an Al vacancy near the interface of a SiO2 layer on the polar faces of Al0.25Ga0.75N (0.6 Å into the Al0.25Ga0.75N from interface 1, the metal face, (0001), of Al0.25Ga0.75N against SiO2, at a site bonded to 3 N + 1 O) was studied in HSE06 (remark: one site in one model; a metastable level; includes a wider rearrangement of the stack; a broken-symmetry spin state; this method missed its lab check; includes rebonding), where its vertical level above valence band of Al0.25Ga0.75N (charge +1 to 0) equals 3.42 eV, its relaxation energy after the vertical transition (charge +1 to 0) equals 1.33 eV and its mass-weighted displacement ΔQ between the charge states (+1/0) equals 22.4 amu^½ Å.
Within HSE06, an N vacancy near the interface of Al2O3 on Al0.25Ga0.75N(0001) (3.5 Å into the Al0.25Ga0.75N from interface 2, the N face, (000-1), of Al0.25Ga0.75N against Al2O3, at a site bonded to 4 Ga) (remark: one site in one model; a metastable level; this method missed its lab check; includes rebonding) is found to have a vertical level above valence band of Al0.25Ga0.75N (charge +2 to +1) of 1.96 eV, a relaxation energy after the vertical transition (charge +2 to +1) of 1.05 eV, a vertical level above valence band of Al0.25Ga0.75N (charge +1 to +2) of -0.12 eV, a relaxation energy after the vertical transition (charge +1 to +2) of 1.02 eV and a mass-weighted displacement ΔQ between the charge states (+2/+1) of 4.4 amu^½ Å.